First-principles data

We ran HSE06 hybrid DFT on Ba on Hf's site in monoclinic HfO2 in P21/c (charge -1, spin 1/2, about C1 symmetry, nucleus: Hf with 7 O at 2.02 to 2.32 Å, 2.12 Å from the atom with the most spin) (remark: this charge is never the stable one; the isotropic part lacks core polarization) and found that its isotropic hyperfine coupling constant of ¹⁷⁷Hf is -5.50 MHz and its ¹⁷⁷Hf anisotropic hyperfine parameter b (A∥ = a + 2b) is 1.56 MHz.